Computed values

## K3InF6 (No. 14)
r²SCAN results
shortest In–F distance: 2.08 Å
shortest K–F distance: 2.55 Å

## Y6Pd2S (P21/c)
r²SCAN results
shortest Y–S distance: 2.70 Å
shortest Y–Pd distance: 2.84 Å

## Sr3Ag2In7 (No. 166)
r²SCAN results
shortest Ag–In distance: 2.86 Å
smallest indium–indium separation d_min: 3.03 Å
shortest Sr–Ag distance: 3.59 Å
shortest Sr–In distance: 3.60 Å

## MgHf3Ru2 (No. 123)
r²SCAN results
shortest Hf–Ru distance: 2.79 Å
shortest Mg–Hf distance: 3.00 Å

## TlOsH2Br8 (No. 12)
r2SCAN+rVV10 results
shortest H–Br distance: 1.46 Å
shortest Os–Br distance: 2.46 Å
shortest Tl–Br distance: 3.19 Å

## ZnAt2 (No. 137)
r2SCAN+rVV10 results
shortest Zn–At distance: 2.72 Å

## C15H18O2S (No. 4)
r2SCAN+rVV10 results
shortest H–O distance: 0.98 Å
shortest C–H distance: 1.08 Å
smallest carbon–carbon separation d_min: 1.33 Å
shortest C–O distance: 1.42 Å
shortest C–S distance: 1.75 Å

## NpSi (No. 62)
r²SCAN results
smallest silicon–silicon separation d_min: 2.44 Å
shortest Np–Si distance: 3.03 Å